According to PBEsol, the point defect Fe_V in VNbTa2N4 (P-6m2) (1 of 4 replaced) (remark: doubtful: the moment doesn't fit the electron count, so bands are partly filled on this k-mesh) has a theoretical E_gap (HOMO-LUMO) of 0.000 eV.
At the r2SCAN level, a (110)-oriented Pt2Ta surface (Immm) (11.4-Å-thick slab) shows an avg. NN distance r_NN of 2.678 Å, a z_max − z_min of the slab's atomic positions of 9.386 Å and a min. internuclear distance of 2.660 Å.
According to r2SCAN, a neutral Ba vacancy (next to 2 Ge, 3 I and 1 Te) in Ba4GeTeI2 (P2/m) (32-atom cell, from the pure elements) has a formation energy of 2.92 eV.
At the HSE06 level, the (010) surface of La3PSe2 (C2/m) (19.1 Å film) shows a theoretical E_g of 0.00 eV.
At the optB88-vdW level, Pd substituting for Rh in MgZrRh (Pnma) (1 in 8) (remark: doubtful: it includes the strain energy of another functional's geometry) shows a substitutional energy of 0.13 eV.
At the BLYP level, the neutral point defect Zn_i in ZnZr8N4 (P-1) (26 atoms per supercell, pure elements as reference) (remark: doubtful: it includes the strain energy of another functional's geometry) shows a formation energy of 1.83 eV.
At the HSE06 level, the neutral point defect Va_Br (2-fold site) in KBr3 (R-3m) (32-atom simulation cell, Br-rich chemical potentials) (remark: doubtful: it includes the strain energy of another functional's geometry) shows a formation energy of 1.59 eV.
At the SOGGA level, a (110)-oriented Ni5Fe surface (P4/mmm) (3.5-Å-thick slab) (remark: doubtful: it includes the strain energy of another functional's geometry) shows a surface energy γ of 2.76 J/m².
According to r2SCAN, the point defect Sn_Ti (site 1 of 2) in VTi2HfN4 (P4mm) (1 of 8 replaced) (remark: doubtful: the cells may be in different spin or electronic states, so their differences needn't come from the stated change) has an electronic DOS in a window of about ±0.4 eV centered on the Fermi energy of 0.417 states/eV per atom.
According to MACE-MPA-0 (machine-learned potential), the neutral point defect Va_Pd (next to 2 Au and 10 Pd) in AuPd8 (I4/mmm) (27-atom simulation cell, Au-rich chemical potentials) has a formation energy of 1.14 eV.
At the PBEsol level, the point defect Sb_W in WMnN2 (P6_3/mmc) (1 of 8 replaced) shows an electronic DOS in a window of about ±0.4 eV centered on the Fermi energy of 0.461 states/eV per atom, a spin polarization near E_F of -20.74 % and a highest spin moment of any atom of 2.148 μB.
At the HSE06 level, the point defect Se_C in C (Fd-3m) (1 of 54 replaced) (remark: doubtful: the moment doesn't fit the electron count, so bands are partly filled on this k-mesh) shows a theoretical max. energy gap near E_F of 4.087 eV, a theoretical E_gap (HOMO-LUMO) of 0.000 eV, a total spin magnetic moment of the cell of 0.987 μB and a highest spin moment of any atom of 0.175 μB. When undoped C (diamond, Fd-3m) is measured, the band gap is 5.4 eV (300 K).
At the r2SCAN level, a (100)-oriented AlZnAu2La surface (I-4m2) (8.4-Å-thick slab) shows a theoretical E_g of 0.00 eV.
At the r2SCAN level, the neutral point defect Va_C (next to 2 Hf, 1 Nb and 3 Ta) in Nb2Ta4HfC7 (C2/m) (28 atoms per supercell, pure elements as reference) shows a formation energy of 1.04 eV.
According to HSE06, a (11-20)-oriented MoAs surface (P-6m2) (6.6-Å-thick slab) has a theoretical E_g of 0.00 eV.
According to PET-OMat-S (machine-learned potential), Cu2Co4Nb3Ti (Amm2) has a θ_D from the mean sound velocity of 358.3 K.